Calculated properties

Q: What does N12 give for scandium antimonide in P6_3/mmc?
A: The density of electronic states g(E) within roughly 0.2 eV on either side of the Fermi level is 0.272 states/eV per atom and the avg. Fermi velocity vF is 5.217 10⁵ m/s.